Q: What does r2SCAN+rVV10 give for C$_{16}$H$_{12}$CoN$_{6}$S$_{2}$ [C2/c]?
A: The net moment is 0.08 μB/atom.

Task: estimate the DFT-r2SCAN result for Tl$_{2}$ZnPdF$_{6}$ [P4/mmm].
Answer: net moment 0.00 μB/atom

Task: estimate the DFT-r2SCAN result for EuCu$_{2}$Sn$_{2}$ [C2/m].
Answer: net moment 0.00 μB/atom

Q: What does r2SCAN+U give for Cu$_{2}$Co$_{3}$Mn$_{3}$O$_{16}$ [Cm]?
A: The net moment is 0.00 μB/atom.

Task: estimate the r2SCAN+rVV10 result for C$_{12}$H$_{14}$Cl$_{4}$N$_{2}$O$_{2}$U [P$\bar{1}$].
Answer: net moment 0.00 μB/atom

Q: What does DFT-r2SCAN give for Ce3Y5N8 [R-3m]?
A: The net moment is 0.11 μB/atom.

Q: What does DFT-r2SCAN give for Ti2PdCu [P4/mmm]?
A: The net moment is 0.00 μB/atom.

Q: What does DFT-r2SCAN give for MnAlGe [Pnma]?
A: The net moment is 0.00 μB/atom.
Measurements on MnAlGe (Cu2Sb type, P4/nmm) find a saturation moment per atom of 0.567 μB (spontaneous moment).